We ran HSE06 on r2SCAN geometries on the Ga primary knock-on atom (PKA) in GaSb [F-43m, cubic] (E<sub>PKA</sub> = 8.29 eV, one run, T = 0 K, 144 atoms, CN = 4 (Sb), initial velocity ≈3° off [110] and 38° off the PKA→bonded neighbor vector, impact parameter b = 0.2 Å to Ga 4.3 Å ahead) (remark: not checked against measurements) and found that its highest potential energy of any trajectory frame, referenced to the ideal crystal is 7.66 eV.
When a recoiling O atom in InGaZnO4 (layered, Ga/Zn-ordered structure, axes b < a < c, bonded to 2 Ga and 2 Zn, 182-atom cell at 0 K, kicked about 3° off the line of one of its bonds, towards that neighbour, 3° from pointing at a bonded neighbour, 82° from the c axis, on a line that passes 0.1 Å from the Ga atom 1.9 Å ahead, one trajectory after a recoil of 35.7 eV) is calculated with r2SCAN molecular dynamics (remark: may be off, as a trajectory didn't conserve energy well), the excess potential energy over the defect-free crystal at t = 27.52 fs is 9.20 eV, the excess potential energy over the defect-free crystal at t = 41.48 fs is 19.81 eV, the excess potential energy over the defect-free crystal at t = 63.49 fs is 20.09 eV, the excess potential energy over the defect-free crystal at t = 95.24 fs is 24.61 eV, the excess potential energy over the defect-free crystal at t = 140.24 fs is 23.13 eV and the excess potential energy over the defect-free crystal at t = 207.74 fs is 20.14 eV.
When the Si primary knock-on atom (PKA) in Si<sub>2</sub>N<sub>2</sub>O (sinoite structure, axes c < b < a, bonded to 3 N and 1 O, 200-atom cell at 0 K, recoil about 3° off the reverse of one of its bond directions (away from that neighbour), 68° from pointing at a bonded neighbour, 81° from c, passing 1.6 Å from the N atom 0.7 Å ahead, single trajectory at 42.8 eV) is calculated with RPBE on r2SCAN geometries (remark: not checked against measurements), the highest potential energy of any trajectory frame, referenced to the ideal crystal is 32.49 eV.
When the Te primary knock-on atom (PKA) in Sb<sub>2</sub>Te<sub>3</sub> (tetradymite, CN = 6 (Sb), 140-atom cell, T = 0 K, r2SCAN+rVV10 cell parameters, knock-on direction ≈3° off [11-20] and 45° off the line to a bonded neighbour, straight path missing the Te atom 4.3 Å ahead by 0.2 Å, E<sub>PKA</sub> = 22.6 eV, single trajectory) is calculated with HSE06 on r2SCAN geometries (remark: not checked against measurements), the highest potential energy of any trajectory frame, referenced to the ideal crystal is 13.94 eV.
We ran PBEsol on r2SCAN geometries on the W primary knock-on atom (PKA) in WS<sub>2</sub> (2H polytype, 6-fold S-coordinated, 150-atom supercell at 0 K, r2SCAN+rVV10 lattice constants, recoil ~3° off a bond axis, pointing towards that neighbour, 3° from the nearest bond direction, 130° from the c axis, impact parameter 0.1 Å to the S atom 2.4 Å ahead, single trajectory at a 27.1 eV recoil) (remark: not checked against measurements) and found that its highest potential energy of any trajectory frame, referenced to the ideal crystal is 20.46 eV.
We ran r2SCAN molecular dynamics on the Ga primary knock-on atom (PKA) in GaN [P6<sub>3</sub>mc, hexagonal] (hexagonal wurtzite lattice, struck atom bound to 4 nitrogen atoms, cell of 192 atoms at 0 K, a single 29.7 eV recoil in the [0.91 -0.22 -0.69 -1] direction, 48° from heading straight for a bonded atom, initial line of flight missing the nitrogen atom 4.5 Å ahead by 0.9 Å) and found that its excess potential energy over the defect-free crystal at t = 652.6 fs is 15.46 eV.
When a recoiling S atom in MoS2 (2H polytype, bonded to 3 Mo, 150-atom cell at 0 K, at r2SCAN+rVV10's lattice, kicked along [-1 0.04 0.96 0.42], 4° from pointing at a bonded neighbour, on a line that passes 0.2 Å from the Mo atom 2.4 Å ahead, one trajectory after a recoil of 24.8 eV) is calculated with r2SCAN molecular dynamics, the excess potential energy over the defect-free crystal at t = 39.93 fs is 9.30 eV, the excess potential energy over the defect-free crystal at t = 58.81 fs is 15.54 eV, the excess potential energy over the defect-free crystal at t = 87.36 fs is 17.63 eV, the excess potential energy over the defect-free crystal at t = 132.12 fs is 17.58 eV, the excess potential energy over the defect-free crystal at t = 196.41 fs is 16.34 eV and the excess potential energy over the defect-free crystal at t = 298.23 fs is 11.79 eV.
We ran RPBE on r2SCAN geometries on a recoiling B atom in BN (hexagonal BN structure, bonded to 3 N, 192-atom cell at 0 K, at r2SCAN+rVV10's lattice, kicked along [1 -0.49 -0.51 -0.02], 31° from pointing at a bonded neighbour, on a line that passes 0.1 Å from the B atom 2.5 Å ahead, one trajectory after a recoil of 67.5 eV) (remark: not checked against measurements) and found that its highest potential energy of any trajectory frame, referenced to the ideal crystal is 47.96 eV.
We ran r2SCAN molecular dynamics on the Al primary knock-on atom (PKA) in AlAs [F-43m, cubic] (144-atom simulation box at 0 K, individual trajectory at recoil energy 10.9 eV, 4 bonded As neighbours, impulse along [0.27 -0.77 1] at 48° to the direction towards one of them, Al atom 3.9 Å forward along the recoil axis and 1.0 Å off it) and found that its excess potential energy over the defect-free crystal at t = 3.84 fs is 0.49 eV, its excess potential energy over the defect-free crystal at t = 5.14 fs is 0.84 eV, its excess potential energy over the defect-free crystal at t = 7.82 fs is 1.71 eV, its excess potential energy over the defect-free crystal at t = 10.64 fs is 2.63 eV, its excess potential energy over the defect-free crystal at t = 16.74 fs is 3.50 eV and its excess potential energy over the defect-free crystal at t = 24.86 fs is 3.83 eV.
When the W primary knock-on atom (PKA) in WSe<sub>2</sub> (2H stacking, CN = 6 (Se), 150-atom cell, 0 K, cell parameters from r2SCAN+rVV10, launched in the [0.69 0.31 -1 -0.51] direction, 31° off the nearest bond, miss distance 1.3 Å from the Se atom 2.2 Å in front, one MD trajectory, 27.1 eV PKA) is calculated with HSE06 on r2SCAN geometries (remark: not checked against measurements), the highest potential energy of any trajectory frame, referenced to the ideal crystal is 20.93 eV.
When the P primary knock-on atom (PKA) in GaP [F-43m, cubic] (single 11.9 eV recoil event, 4 Ga nearest neighbours, 144-atom supercell at 0 K, initial velocity ~3° from [111] and 68° from the vector to one of those neighbours, aimed to miss the Ga atom 4.0 Å ahead by 2.0 Å) is calculated with r2SCAN molecular dynamics, the excess potential energy over the defect-free crystal at t = 3.93 fs is 0.55 eV, the excess potential energy over the defect-free crystal at t = 5.27 fs is 0.88 eV, the excess potential energy over the defect-free crystal at t = 8 fs is 1.59 eV, the excess potential energy over the defect-free crystal at t = 12.29 fs is 2.56 eV, the excess potential energy over the defect-free crystal at t = 18.35 fs is 3.77 eV and the excess potential energy over the defect-free crystal at t = 26.82 fs is 6.20 eV.
We ran HSE06 on r2SCAN geometries on the Al primary knock-on atom (PKA) in AlF<sub>3</sub> (α-AlF<sub>3</sub> structure, struck atom bonded to 6 F, 176-atom cell, T = 0 K, recoil along [0.3 0.7 -1 0.59] (four-index hexagonal axes), 9° off the nearest bond vector, passing 0.3 Å from the F atom 1.8 Å ahead, one 67.5 eV recoil run) (remark: not checked against measurements) and found that its highest potential energy of any trajectory frame, referenced to the ideal crystal is 47.01 eV.
We ran RPBE on r2SCAN geometries on the P primary knock-on atom (PKA) in InP [F-43m, cubic] (E<sub>PKA</sub> = 17.2 eV, one run, T = 0 K, 144 atoms, CN = 4 (In), initial velocity ≈3° off [110] and 33° off the PKA→bonded neighbor vector, impact parameter b = 0.2 Å to P 4.2 Å ahead) (remark: not checked against measurements) and found that its highest potential energy of any trajectory frame, referenced to the ideal crystal is 12.09 eV.